Computed values

| compound | system | functional | remark | electronic energy change of the reaction, ΔE [eV] | reaction free energy ΔG(T = 200 °C, p_i = 1 bar for each gas) [eV] | reaction free energy ΔG(T = 300 °C, p_i = 1 bar for each gas) [eV] | reaction free energy ΔG(T = 400 °C, p_i = 1 bar for each gas) [eV] |
|---|---|---|---|---|---|---|---|
| reaction Zr(CH3)2Cp2(g) + 2 SiHCl3(g) + 6 H2(g) → ZrSi2(s) + 6 C2H4(g) + 6 HCl(g) | - | RPBE//rev-vdW-DF2 | this method missed its lab check, putting depositions too far uphill | 4.34 | 2.12 | 1.56 | 1.02 |
| reaction Ru(EtCp)(dmpd)(g) + 13/3 HCHO(g) → Ru(s) + 7 C2H2(g) + 13/3 CO(g) + 22/3 H2(g) | dmpd: 2,4-dimethylpentadienyl | r2SCAN+rVV10//rev-vdW-DF2 | this method missed its lab check, putting depositions too far uphill | 20.57 | 9.25 | 7.31 | 5.35 |